| compound | case | functional | remark | quadrupole coupling C_Q of ¹⁷O [MHz] |
|---|---|---|---|---|
| low-density non-crystalline InGaZnO4 (mass density 5.53 g/cm³) | O atom (bonded to 1 In and 2 Ga; 2.97 Å from the defect) at an O vacancy holding one H (charge -1; as H on metal; the missing O was bonded to 1 Ga and 2 Zn; nearest metals Ga at 1.8 Å, Zn at 2.1 Å, Zn at 2.6 Å, In at 2.9 Å and Ga at 3.1 Å) | HSE06 on r²SCAN geometries | such values missed their lab check; a learned potential made the glass; the structure isn't a minimum in HSE06; it may ionize in a larger cell; metals trap two of the electrons, and in HSE06 such forms are almost never as stable as charge +1; includes a lasting rearrangement of the glass | 6.19 |